## amorphous C96H54 (a-C:H, [H] = 36 at.%), one Kr atom, at one supercell's bottleneck, with a closest Kr–H contact of 1.94 Å and its centre 1.49 Å from the nearest atom of the empty host
r2SCAN on r2SCAN+rVV10 geometries results
remark: not checked against measurements; the glass is a bond-switching model
percolation barrier for permeation through the glass, measured from the free gas: 4.57 eV
migration barrier from the lowest-energy site to the highest saddle point on the most favorable path through the glass: 4.60 eV

## vitreous Si2N2O, one Ne atom
PBE0-D3(BJ) on r2SCAN+rVV10 geometries results
remark: not checked against measurements; a learned potential made the glass
median permeation activation energy EP (5 cells, maximum along the most favorable pathway through the glass, measured from the free gas): 1.91 eV
overall diffusion barrier along the optimal minimum-energy path (MEP) through the glass, referenced to the lowest-energy site (5-cell median): 1.82 eV

## OH-containing amorphous SiO2 (OH/Si molar ratio 1/6, cell composition Si36O75H6), one N2 molecule, at one cell's limiting aperture, a ring window of 10 Si and 10 O atoms, centered 2.31 Å from the closest atom of the undeformed glass, nearest contact N–O 2.62 Å
PBE0-D3(BJ) on r2SCAN+rVV10 geometries results
remark: not checked against measurements; the glass is a bond-switching model; the top is approximate, as no saddle converged
percolation barrier for permeation through the glass, measured from the free gas: 0.44 eV
migration barrier from the lowest-energy site to the highest saddle point on the most favorable path through the glass: 0.73 eV

## organosilicate glass (SiCOH) with two methyl groups to three Si (modelled as Si27C18O45H54), one triplet O2 molecule
r2SCAN+rVV10 results
remark: not checked against measurements; the glass is a bond-switching model; the search can miss sites where the gas takes an electron or reacts; in some cells what the saddle joins is unconfirmed, or the top is approximate, as no saddle converged, or the gas only turns or shifts at the saddle
median permeation activation energy EP (5 cells, maximum along the most favorable pathway through the glass, measured from the free gas): 0.07 eV
ZPVE-corrected permeation energy barrier (top of the easiest percolation path through the glass, free gas taken as zero, median over 5 cells): 0.10 eV
overall diffusion barrier along the optimal minimum-energy path (MEP) through the glass, referenced to the lowest-energy site (5-cell median): 0.35 eV
E_diff incl. ZPE (top of easiest path through the glass vs. lowest site, median of 5 cells): 0.35 eV

## vitreous SiO2, one HF molecule, at one cell's limiting aperture, a ring window of 7 Si and 7 O atoms, centered 2.22 Å from the closest atom of the undeformed glass, nearest contact H–O 1.51 Å
PBE0-D3(BJ) on r2SCAN+rVV10 geometries results
remark: not checked against measurements; a learned potential made the glass; one of the path's saddles is unconfirmed, so the barrier may be too low
percolation barrier for permeation through the glass, measured from the free gas: 0.16 eV
migration barrier from the lowest-energy site to the highest saddle point on the most favorable path through the glass: 0.58 eV

## vitreous TiO2, one H2O molecule
r2SCAN+rVV10 results
remark: not checked against measurements; a learned potential made the glass; for the intact gas, which may also react with the glass; in some cells the gas reacts beyond the saddle, or a lower path may be missing, or the gas only turns or shifts at the saddle
median permeation activation energy EP (5 cells, maximum along the most favorable pathway through the glass, measured from the free gas): 1.40 eV
ZPVE-corrected permeation energy barrier (top of the easiest percolation path through the glass, free gas taken as zero, median over 5 cells): 1.53 eV
overall diffusion barrier along the optimal minimum-energy path (MEP) through the glass, referenced to the lowest-energy site (5-cell median): 2.13 eV
E_diff incl. ZPE (top of easiest path through the glass vs. lowest site, median of 5 cells): 2.09 eV

## vitreous Al2SiO5, one Ar atom, at the bottleneck of one simulation cell, within a ring of 4 Al, 2 Si and 6 O, centered 1.96 Å from the nearest atom of the unperturbed glass, shortest contact Ar···O 2.55 Å
rev-vdW-DF2 on r2SCAN+rVV10 geometries results
remark: not checked against measurements; a learned potential made the glass; bonds of the glass change
percolation barrier for permeation through the glass, measured from the free gas: 2.85 eV
migration barrier from the lowest-energy site to the highest saddle point on the most favorable path through the glass: 2.45 eV

## vitreous Si4O5N2, one HF molecule, at the bottleneck of one simulation cell, within a ring of 8 Si, 1 N and 7 O, centered 2.34 Å from the nearest atom of the unperturbed glass, shortest contact H···O 1.80 Å
r2SCAN on r2SCAN+rVV10 geometries results
remark: not checked against measurements; a learned potential made the glass; for the intact gas, which may also react with the glass; one of the path's saddles is unconfirmed, so the barrier may be too low; the top is approximate, as no saddle converged
percolation barrier for permeation through the glass, measured from the free gas: 0.12 eV
migration barrier from the lowest-energy site to the highest saddle point on the most favorable path through the glass: 0.56 eV

## methyl-terminated OSG (SiCOH) with Me/Si = 1.0 (Si22C22O33H66 cell), one He atom
PBE0-D3(BJ) on r2SCAN+rVV10 geometries results
remark: not checked against measurements; the glass is a bond-switching model; in some cells the top is approximate, as no saddle converged
median permeation activation energy EP (5 cells, maximum along the most favorable pathway through the glass, measured from the free gas): 0.19 eV
overall diffusion barrier along the optimal minimum-energy path (MEP) through the glass, referenced to the lowest-energy site (5-cell median): 0.23 eV

## borosilicate glass with four B to 15 Si (modelled as Si30B8O72), one Ar atom, at one cell's bottleneck, in a ring of 7 Si, 3 B and 10 O atoms, centred 2.34 Å from the nearest atom of the undisturbed glass, closest contact Ar to B 2.71 Å
rev-vdW-DF2 on r2SCAN+rVV10 geometries results
remark: not checked against measurements; the glass is a bond-switching model
percolation barrier for permeation through the glass, measured from the free gas: 0.57 eV
migration barrier from the lowest-energy site to the highest saddle point on the most favorable path through the glass: 0.86 eV

## hydrogenated amorphous silicon, with 10% H (modelled as H12Si108), one Ne atom
r2SCAN+rVV10 results
remark: not checked against measurements; a learned potential made the glass; in some cells the top is approximate, as no saddle converged
median permeation activation energy EP (5 cells, maximum along the most favorable pathway through the glass, measured from the free gas): 2.09 eV
ZPVE-corrected permeation energy barrier (top of the easiest percolation path through the glass, free gas taken as zero, median over 5 cells): 2.13 eV
overall diffusion barrier along the optimal minimum-energy path (MEP) through the glass, referenced to the lowest-energy site (5-cell median): 1.93 eV
E_diff incl. ZPE (top of easiest path through the glass vs. lowest site, median of 5 cells): 1.96 eV

## hydrogen-free silicon oxycarbide glass with 9 atomic percent carbon (simulated as Si42C10O64), one H2O molecule, at the bottleneck of one simulation cell, within a ring of 7 Si, 2 C and 5 O, centered 1.54 Å from the nearest atom of the unperturbed glass, shortest contact H···O 1.69 Å
r2SCAN+rVV10 results
remark: not checked against measurements; the glass is a bond-switching model; for the intact gas, which may also react with the glass
percolation barrier for permeation through the glass, measured from the free gas: 0.75 eV
migration barrier from the lowest-energy site to the highest saddle point on the most favorable path through the glass: 1.35 eV
ZPVE contribution to the permeation energy barrier: 0.12 eV

## Si40O40N18C10H14 model of amorphous SiOCN with 11 at.% hydrogen, one HCl molecule
r2SCAN on r2SCAN+rVV10 geometries results
remark: not checked against measurements; the glass is a bond-switching model; for the intact gas, which may also react with the glass
median permeation activation energy EP (5 cells, maximum along the most favorable pathway through the glass, measured from the free gas): 1.37 eV
overall diffusion barrier along the optimal minimum-energy path (MEP) through the glass, referenced to the lowest-energy site (5-cell median): 1.67 eV

## hybrid organosilica glass (SiCOH) with CH2 substituted for one in four bridging oxygens (simulation cell Si32C16O48H32), one Ar atom, site: bottleneck of one cell, ring atoms: 8 Si, 2 C, 6 O, center to nearest atom of undisturbed glass: 1.72 Å, closest contact: Ar–H 2.66 Å
r2SCAN on r2SCAN+rVV10 geometries results
remark: not checked against measurements; the glass is a bond-switching model
percolation barrier for permeation through the glass, measured from the free gas: 0.85 eV
migration barrier from the lowest-energy site to the highest saddle point on the most favorable path through the glass: 0.90 eV

## vitreous HfSiO4, one Kr atom, at the bottleneck of one simulation cell, within a ring of 3 Hf, 4 Si and 7 O, centered 1.94 Å from the nearest atom of the unperturbed glass, shortest contact Kr···O 2.53 Å
r2SCAN+rVV10 results
remark: not checked against measurements; a learned potential made the glass; bonds of the glass change
percolation barrier for permeation through the glass, measured from the free gas: 2.66 eV
migration barrier from the lowest-energy site to the highest saddle point on the most favorable path through the glass: 2.44 eV
ZPVE contribution to the permeation energy barrier: 0.02 eV

## amorphous Al2O3, one H2O molecule
r2SCAN+rVV10 results
remark: not checked against measurements; a learned potential made the glass; for the intact gas, which may also react with the glass; may be too low, as a cell with no path isn't counted; in some cells the gas reacts beyond the saddle, or a lower path may be missing
barrier to permeation (highest point of the easiest path through the glass, relative to the free gas, median from one cell): 1.99 eV
barrier to permeation with zero-point energy (highest point of the easiest path through the glass, relative to the free gas, median from one cell): 2.15 eV
barrier to diffusion (highest point of the easiest path through the glass, relative to the lowest site, median from one cell): 3.22 eV
barrier to diffusion with zero-point energy (highest point of the easiest path through the glass, relative to the lowest site, median from one cell): 3.24 eV